Computed values

[r2SCAN+U] NiTiSi2O7 (P1), temperature: 300: Γ_4ph/Γ_total of heat-carrying phonons at 300 K (r2SCAN+U, BTE) = 13.0 %, phonon mean free path at 50% cumulative lattice thermal conductivity at 300 K (BTE, r2SCAN+U) = 26.0 nm
[r2SCAN+U] NiRu(BO3)2 (R-3), temperature: 300: Γ_4ph/Γ_total of heat-carrying phonons at 300 K (r2SCAN+U, BTE) = 3.0 %, phonon mean free path at 50% cumulative lattice thermal conductivity at 300 K (BTE, r2SCAN+U) = 45.6 nm, gain in phonon thermal conductivity at 300 K with a single isotope per element (r2SCAN with a Hubbard U) = 2.6 %